First-principles data

BEEF-vdW predicts that the Hf-Ta-W compound Hf2Ta4W7 [R-3m] has a density ρ of 16.66 g/cm³, an energy relative to the most stable decomposition products of 61 meV atom⁻¹ and a DOS(E_F) of 0.70 per eV per atom.
r2SCAN predicts that Zr3Mo2Co2Si2 [R-3m] has a density ρ of 7.07 g/cm³, an energy relative to the most stable decomposition products of 260 meV atom⁻¹, a cohesive energy of the solid of 5.57 eV per atom and a DOS(E_F) of 0.37 per eV per atom.
r2SCAN gives AlSi3N5 [Pm] (nonmagnetic calculation) a density ρ of 3.20 g/cm³ and a cohesive energy of the solid of 5.90 eV per atom.
r2SCAN predicts that GeTaN3 [Cc] has a density ρ of 6.04 g/cm³ and a cohesive energy of the solid of 5.75 eV per atom.
r²SCAN+rVV10 gives VAu5BeSb3 [Pm] a density ρ of 11.87 g/cm³, an energy relative to the most stable decomposition products of 128 meV atom⁻¹, a cohesive energy of the solid of 3.61 eV per atom and a DOS(E_F) of 0.35 per eV per atom.
r²SCAN+rVV10 gives Mn3SiSe5 [C222] a density ρ of 4.44 g/cm³, an energy relative to the most stable decomposition products of 30 meV atom⁻¹ and a cohesive energy of the solid of 3.95 eV per atom.
r2SCAN predicts that Cs2Ba2Te3 (cesium barium telluride) [I4/mmm] has a density ρ of 3.85 g/cm³, an energy relative to the most stable decomposition products of 226 meV atom⁻¹ and a cohesive energy of the solid of 3.27 eV per atom.
r2SCAN gives the Ti-Mn-Rh compound TiMn2Rh [P4mm] a density ρ of 7.48 g/cm³, an energy relative to the most stable decomposition products of 22 meV atom⁻¹, a cohesive energy of the solid of 4.58 eV per atom and a DOS(E_F) of 0.50 per eV per atom.
r2SCAN gives Zr5Ge3 (zirconium germanide) [I4/mcm] a density ρ of 7.07 g/cm³, an energy relative to the most stable decomposition products of 62 meV atom⁻¹, a cohesive energy of the solid of 5.82 eV per atom and a DOS(E_F) of 0.89 per eV per atom. In the lab, Zr5Ge3 (Mn5Si3 type, P63/mcm) shows a density of 7.29 g/cm³ (x-ray density).
r2SCAN predicts that Rh3F4 (rhodium fluoride) [P1] has a density ρ of 7.54 g/cm³, an energy relative to the most stable decomposition products of 75 meV atom⁻¹, a cohesive energy of the solid of 4.14 eV per atom and a DOS(E_F) of 0.32 per eV per atom.
r²SCAN+rVV10 predicts that Ag2CdSiS4 [I-42m] has a density ρ of 4.58 g/cm³, an energy relative to the most stable decomposition products of 15 meV atom⁻¹ and a cohesive energy of the solid of 3.65 eV per atom.
r²SCAN+rVV10 predicts that VP2 (vanadium phosphide) [C2/m] has a density ρ of 4.62 g/cm³, a cohesive energy of the solid of 4.70 eV per atom and a DOS(E_F) of 0.107 per eV per atom. Experimentally, it has a density of 4.557 g/cm³ (X-ray).
r2SCAN predicts that Y4MgIrSi2 (yttrium magnesium iridium silicide) [I4/mcm] has a density ρ of 5.65 g/cm³, an energy relative to the most stable decomposition products of 75 meV atom⁻¹, a cohesive energy of the solid of 5.04 eV per atom and a DOS(E_F) of 0.28 per eV per atom.
r²SCAN+rVV10 gives Sr3Mn2Sb2Te2 [R-3m] a density ρ of 5.05 g/cm³, an energy relative to the most stable decomposition products of 6 meV atom⁻¹ and a cohesive energy of the solid of 3.86 eV per atom.
r2SCAN predicts that WZ AlAs has a density ρ of 3.70 g/cm³, an energy relative to the most stable decomposition products of 6 meV atom⁻¹ and a cohesive energy of the solid of 3.85 eV per atom. In experiments on AlAs (F-43m), the cohesive energy is 3.78 eV per atom. In experiments on AlAs (zincblende, F-43m), the density is 3.717 g/cm³ (300 K).
r2SCAN gives Sr2Ga3Si4 (strontium gallium silicide) [P21/m] a density ρ of 4.18 g/cm³, an energy relative to the most stable decomposition products of 79 meV atom⁻¹, a cohesive energy of the solid of 3.75 eV per atom and a DOS(E_F) of 0.12 per eV per atom.
r2SCAN gives Zr3TiN5 (zirconium titanium nitride) [C2/m] a density ρ of 6.21 g/cm³, an energy relative to the most stable decomposition products of 28 meV atom⁻¹, a cohesive energy of the solid of 6.89 eV per atom and a DOS(E_F) of 0.28 per eV per atom.
r²SCAN+U gives CuCoScF7 [P-1] a density ρ of 4.04 g/cm³ and an energy relative to the most stable decomposition products of 26 meV atom⁻¹.
r²SCAN+U gives Mn2FeWO6 (manganese iron tungsten oxide) [P1] a density ρ of 6.49 g/cm³.
r2SCAN gives Ti2NbMo [Fm-3m] a density ρ of 7.18 g/cm³, an energy relative to the most stable decomposition products of 136 meV atom⁻¹, a cohesive energy of the solid of 5.29 eV per atom and a DOS(E_F) of 1.91 per eV per atom.
r2SCAN gives CuZrO3 (copper zirconium oxide) [P21] a density ρ of 6.00 g/cm³, an energy relative to the most stable decomposition products of 41 meV atom⁻¹ and a cohesive energy of the solid of 6.13 eV per atom.
r2SCAN predicts that the Li-Y compound LiY [P21/m] has a density ρ of 2.90 g/cm³, an energy relative to the most stable decomposition products of 27 meV atom⁻¹, a cohesive energy of the solid of 2.82 eV per atom and a DOS(E_F) of 0.66 per eV per atom.
r2SCAN predicts that Ge2NbO6 [Cmcm] has a density ρ of 6.08 g/cm³, an energy relative to the most stable decomposition products of 62 meV atom⁻¹ and a cohesive energy of the solid of 5.59 eV per atom.
r²SCAN+U gives monoclinic WO2 [P21/c] a density ρ of 10.58 g/cm³. When WO2 (P21/c) is measured, the density is 10.8 g/cm³ (monoclinic, 298 K).